Computed values

monoclinic (P21/c) HfO<sub>2</sub> with Gd on 12.5% of cation sites and F on 6.25% of anion sites, σ = 0, single SQS configuration, Hf<sub>28</sub>Gd<sub>4</sub>O<sub>60</sub>F<sub>4</sub> by r2SCAN+rVV10 => effective coordination number of gadolinium 6.8, mean interatomic distance from Gd to its bonded neighbors 2.278 Å, effective coordination number of hafnium 6.7, mean interatomic distance from Hf to its bonded neighbors 2.129 Å, effective coordination number of oxygen 3.4, mean interatomic distance from O to its bonded neighbors 2.139 Å